1. non-crystalline In–Ga–Zn oxide with [In]:[Ga]:[Zn] = 1:1:4, O atom (neighbours Zn at 1.89 Å (which has 3 O), Zn at 1.95 Å (4 O), Zn at 1.99 Å (4 O), Zn at 2.19 Å (4 O); 2.89 Å from the defect) at an O vacancy holding one H (charge 0; as H on metal; the missing O was bonded to 4 Zn; nearest metals Zn at 1.5 Å, Zn at 2.3 Å, Zn at 2.9 Å, Zn at 3.1 Å and Zn at 3.2 Å): r2SCAN (remark: not checked against measurements; a learned potential made the glass; it may ionize in a larger cell; this form is never the stable one in HSE06) contact hyperfine parameter for O-17 -46.3 MHz, ¹⁷O hyperfine tensor eigenvalue closest to zero -38.0 MHz, principal value of A(¹⁷O) with the second-largest magnitude -38.7 MHz, largest-magnitude ¹⁷O A-tensor principal component -62.1 MHz
2. the first transition state in the aqueous cleavage of the Si-N bond of SiCl(OH)2-NHSiH3 (a cluster model of nitride with leftover Cl) by water (helped by H3PO4), 3 further explicit waters, etchant at 1 mol/L, associative path; at this point: Si-O forms: ωB97M-V/SMD//B3LYP-D4 Si-N WBO (bond to leaving group) 0.74, q_IAO(central Si) 1.71 e, IAO-derived partial atomic charge on the N being displaced -1.17 e, WBI of the forming Si–O bond 0.18
3. fragmentation of RuS into ruthenium and sulfur atoms in the vapor phase: CCSD(T)//ωB97X-D3(BJ) (remark: not checked against measurements; an atom's spin-orbit lowering may be too small) bond dissociation energy at 0 K 3.99 eV
4. gaseous GeO(OH)⁻, singlet, anion of: hydroxooxogermanium: ωB97X-D3(BJ) Ge Hirshfeld charge -0.01 e, Hirshfeld charge on the terminal O atom bonded to the central Ge -0.64 e, charge on the hydroxy group from Hirshfeld population analysis -0.35 e
5. 2H-MoSe2 (P63/mmc) with Ta on 4.17% of the Mo sites (6.7×10²⁰ cm⁻³), bulk layered crystal, periodic array of neutral dopants, at the undoped r2SCAN+rVV10 lattice, no spin-orbit coupling: r2SCAN on r2SCAN+rVV10 geometries (remark: not checked against measurements) band velocity at EF normalised to the undoped value after correction for band folding by the dopant array 0.93, spectral weight of the unfolded band at the Fermi surface 79 %, fraction of the band's weight on tantalum at the Fermi surface 5.4 %, host band weight on the substitution site before doping (at the Fermi surface) 3.2 %
6. gas-phase dissociative ionization e⁻ + Si(OH)(OMe)2 → Si(OH)(OMe) + OCH3⁺ (rearranged) + 2 e⁻: r2SCAN-D4//ωB97X-D3(BJ) (remark: not checked against measurements) Eth (thermochemical, 0 K) 10.34 eV
7. Ti5Si3 in #193, vacancy-mediated migration of Ag, substitutional on the Ti site, paired with V_Ti: r2SCAN (remark: this method missed its lab check) diffusion activation energy at constant vacancy concentration 2.57 eV
8. amorphous oxide of In and Ga in the atomic ratio 2:1, Ga atom (bonded to 5 O at 1.88 to 2.22 Å), melt-quench model no. 1, without defects: HSE06 on r2SCAN geometries (remark: such values missed their lab check; a learned potential made the glass) ⁷¹Ga quadrupole coupling constant (C_Q) -23.3 MHz
9. a vacancy of O at the 180° domain wall on (100) in polar orthorhombic (Pca21) Hf0.5Zr0.5O2, with the tetragonal pattern kept and the polar layers in register, cations ordered in planes that alternate along c, charge 0, defect at (0.25, 0.75, 0.25) of the non-polar parent's cell, 3-fold O site, one defect per 51 Å² of wall, wall moving with oxygen staying in its cation tetrahedron: LDA on r2SCAN+rVV10 geometries (remark: not checked against measurements; depends on the cell's width) domain-wall motion barrier without the defect, for the same wall area 0.293 eV
10. alpha-quartz SiO2 in #154, O vacancy paired with Hf on the Si site, charge -1, spin 1/2, about C1 symmetry, nucleus: O with 1 Si at 1.58 Å and 1 Hf at 1.97 Å, 1.97 Å from the atom with the most spin: HSE06 (remark: a lower, rearranged state exists) ¹⁷O A-tensor eigenvalue of smallest magnitude 3.02 MHz, principal component of A(¹⁷O) with the second-largest magnitude 4.17 MHz, ¹⁷O principal hyperfine coupling constant (largest in magnitude) -9.10 MHz, core spin-polarisation contribution to A_iso(¹⁷O) 1.84 MHz
11. elementary step SiHF* → SiH* + F* at the Ni/Si-terminated (111) surface of NiSi: harmonic transition-state theory on RPBE//rev-vdW-DF2 (remark: the surface itself rearranges) lg(k_fwd/s⁻¹) at 200 °C 6.5, lg(k_fwd/s⁻¹) at 300 °C 7.5, lg(k_fwd/s⁻¹) at 400 °C 8.2, log₁₀(k_−1/s⁻¹), reverse step, per site with θ = 1 for each reacting adsorbate, T = 300 °C 0.5
12. WSi2 in #139, C11b-type, [110] compression, transverse and shear stresses relaxed: r2SCAN (remark: past the first instability in r2SCAN) transverse strain perpendicular to the loading direction and to [001] at 16% compressive strain 2.2 %, transverse strain perpendicular to the loading direction and to [001] at 17.4% compressive strain 2.7 %, transverse strain perpendicular to the loading direction and to [001] at 18% compressive strain 2.8 %, transverse strain perpendicular to the loading direction and to [001] at 19% compressive strain 3.2 %, transverse strain perpendicular to the loading direction and to [001] at 20% compressive strain 3.6 %
13. clean Ru(0001) surface, reaction Mo(NMe2)4 → C8H23MoN4* + H* (by C-H scission; Mo(NMe2)4 = tetrakis(dimethylamido)molybdenum), lateral cell area: 1.01 nm²: RPBE//r2SCAN+rVV10 (remark: r2SCAN+rVV10 missed its lab check on barriers; crowded by its periodic images) activation barrier from the adsorbed state 0.38 eV, TS energy relative to separated reactants 0.41 eV
14. Ca2Pd2Cd in Immm, r2SCAN structure, axes a < b < c: r2SCAN + spin-orbit coupling + Boltzmann transport with a constant mean free path (remark: not checked against measurements) orbital MR (B ⊥ I, Bλ = 100 T nm, three-axis average) 1.3 %, orbital MR (B ⊥ I, Bλ = 1000 T nm, three-axis average) 32 %, longitudinal orbital MR (three-axis average, field × mean free path = 100 T nm) 0.59 %, longitudinal orbital MR (three-axis average, field × mean free path = 1000 T nm) 12 %
15. β-Ga2O3 in #12, Te on the O site, on O bonded to 3 Ga at 1.91 Å on average, magnetization 0 μB per cell at charge +4 and 1 μB per cell at charge +3: HISS (remark: the same atoms are lower as another defect; a lower electronic state was found; one charge is never the lowest (negative U); one vibration describes it poorly; an unsure charge correction; such values missed their lab check) SHR in charge state +4, from the geometry of charge state +3 43, effective mode energy in charge state +4, one-dimensional +4/+3 configuration coordinate 48 meV, effective mode energy in charge state +3, one-dimensional +4/+3 configuration coordinate 33 meV
16. amorphous gallium zinc oxide (1:5 Ga:Zn) with one O replaced by N, 4-site average, replaced O surrounded by 1 Ga and 3 Zn: HSE06 (remark: a learned potential made the glass; not checked against measurements, and a related check on crystals missed; the RPA puts such levels lower in energy) (+/−) defect level below the bottom of the conduction band 1.19 eV
17. decomposition of surface-bound RuO3(OH) to surface-bound RuO3 and OH on aluminum-terminated RuAl(100): rev-vdW-DF2 d(Ru–O) at the transition state for the bond being cleaved 3.04 angstrom, absolute value of the transition-state imaginary frequency, frozen slab 114 cm-1, net adsorbate charge at the transition state from Bader analysis -3.37 e, ZPE correction to the forward barrier -0.03 eV
18. gaseous InMe2(Me-amd)⁻, doublet, rearranged, anion of: (N,N'-dimethylacetamidinato)dimethylindium: ωB97X-D3(BJ) (remark: the ion is at best metastable) shortest In–C distance 2.215 angstrom, shortest In–N distance 2.205 angstrom
19. wurtzite GaN alloyed with Sb at 8.33% of the cation sites, σ = 0, single SQS configuration, Ga44Sb4N48: r2SCAN+rVV10 (remark: this method missed its lab check) ε∞,⊥ 6.12, ion-clamped dielectric constant parallel to c 6.43
20. non-crystalline In–Ga–Zn oxide with [In]:[Ga]:[Zn] = 1:4:1, Ga atom (bonded to 5 O; 3.67 Å from the defect) at an O vacancy holding two H (charge 0; as two H on metals; the missing O was bonded to 1 In and 2 Ga; nearest metals Ga at 2.1 Å, Ga at 2.4 Å, In at 2.5 Å, Ga at 2.9 Å and Ga at 3.3 Å): r2SCAN (remark: not checked against measurements; a learned potential made the glass; with the core hole its sign may differ) initial-state Ga 1s core-level shift (CLS) from the mean Ga binding energy in the defect-free film -0.34 eV, initial-state Ga 1s core-level binding energy shift relative to the same atom in the defect-free structure 0.04 eV
21. F-terminated α-Al2O3(0001) (15.3 F/nm²), reaction Al* + F* + Hacnac(g) → Al(acnac)* + HF(g) (acnac = 4-iminopent-2-en-2-olate) at a top Al atom (originally bonded to 3 O and 3 F), lateral cell area of 1.37 nm²: r2SCAN+rVV10 (remark: not checked against measurements) energy change on ligand uptake 1.62 eV
22. F_O defect in a-In-Ga-Zn-O with a cation ratio of In:Ga:Zn = 1:3:6, O site, pre-defect bonds 1.82/1.90 Å to Ga and 2.02 Å to Zn, EF = EC, vs. ½F2 and ½O2: HISS (remark: a learned potential made the glass; not checked against measurements; one site in one model; a lower form of another sort isn't counted) E_f (q = -1) -0.04 eV
23. gas-phase protolysis MoH2Cp2 + CH3OH → MoH(CH3O)Cp2 + H2: transition-state theory with Eckart tunneling on ωB97M-V//ωB97X-D3(BJ) (remark: this method missed its lab check on rates) base-10 logarithm of the limiting high-pressure rate constant k∞ in cm³ molecule⁻¹ s⁻¹ at 100 °C -45.1, base-10 logarithm of the limiting high-pressure rate constant k∞ in cm³ molecule⁻¹ s⁻¹ at 200 °C -38.7, base-10 logarithm of the limiting high-pressure rate constant k∞ in cm³ molecule⁻¹ s⁻¹ at 300 °C -34.4, base-10 logarithm of the limiting high-pressure rate constant k∞ in cm³ molecule⁻¹ s⁻¹ at 400 °C -31.3
24. B3-type Al0.67Sc0.33N:Hf with cation-site occupancies of 12.5% Hf and 4.17% compensating vacancies, σ = 0, single SQS configuration, Al24Sc16Hf6N48: r2SCAN+rVV10 mean atomic charge of Al from Bader analysis 2.48 e, mean atomic charge of Sc from Bader analysis 1.87 e, mean atomic charge of Hf from Bader analysis 2.27 e, mean atomic charge of N from Bader analysis -2.15 e